Simulation summary

Heusler Co2VSn, pair: Sn V
functional: a learned potential
lowest two-atom swap energy from a machine-learned potential: 1.28 eV
energy above this structure of the most favorable alternative small-cell ordering from a machine-learned interatomic potential: 24 meV per atom